Task: estimate the PBEsol result for ordered Mg0.2Zn0.8Te0.4Se0.6 (P1, #1).
Answer: effective mass of electrons 0.10 m_e

Task: estimate the r²SCAN+rVV10 result for PoSe2 (C2/m, #12) (remark: doubtful).
Answer: effective mass of electrons 0.17 m_e

Task: estimate the PBEsol result for ordered ZnAl0.75Ga0.25AsO (P1, #1).
Answer: effective mass of electrons 0.10 m_e

Q: What does MGGAC give for RbBaP (F-43m, #216)?
A: The effective mass of electrons is 1.07 m_e.